{"formula": "reaction Mo(N(CH3)2)4* → Mo(N(CH3)2)3* + N(CH3)2* on Si-terminated tetragonal MoSi2(112) precovered with 19.4 Mo per nm²", "case": "1.65 nm² cell", "xc": "rev-vdW-DF2", "molybdenum-nitrogen distance in the activated complex (bond being broken) [Å]": 2.74, "modulus of the imaginary harmonic frequency of the transition structure on a rigid slab [cm-1]": 72, "net Bader charge on the adsorbate in the activated complex [e]": -0.93, "ΔE_ZPE‡ for the forward reaction [eV]": 0.01}